Simulation summary

Task: estimate the DFT-r2SCAN result for the (100) surface of Cu6 Ni1 (#12) (film thickness 4.1 Å).
Answer: surface formation energy 1.76 J m⁻²

Task: estimate the EAM (force field) result for the (010) surface of Al6 Fe1 Mo1 (#12) (film thickness 7.3 Å).
Answer: surface formation energy 1.19 J m⁻²